α-cristobalite SiO2(101) surface with 4.9 single silanol groups/nm², reaction O-H* + Ge2H6 → O-GeH3* + GeH4 (first ligand exchange; GeH3 = germyl), 1.63 nm² cell; rev-vdW-DF2//r²SCAN+rVV10 (remark: not checked against measurements); ΔE_ads of the pre-reaction complex (negative when bound): -0.32 eV; E_rxn (non-interacting reactants to non-interacting products): 0.03 eV; ΔE from infinitely separated reactants to infinitely separated products for the best of the sites tested: -0.05 eV; E(adsorbed products before desorption) − E(separated reactants): -0.17 eV; ΔE for desorption of the volatile product: 0.20 eV